First-principles data

Crystal, Space group, Method, Remark, Highest phonon wavenumber at q = 0 (without LO–TO splitting) [cm⁻¹]
CsKH2Br4, I422, HSE06, doubtful: two programs disagree under PBEsol; without LO-TO splitting, 784